Calculated properties

[HSE06@PBE] BiAuAsI in R3m, #160: computed band gap = 0.51 eV
[SevenNet-0 (machine-learned potential)] ZrWC2 in P-6m2: volume = 11.9 Å³ per atom